Calculated properties

* tetragonal Sr₂CoAuN(001) slab in P4/mmm, No. 123, top layer CoAu, then Sr₂N: DFT (r2SCAN) work function 4.03 eV
* triclinic Mn₃Al₂Si₃(001) slab in P-1, No. 2, top layer Mn, then Al and Al: DFT (r2SCAN) work function 3.77 eV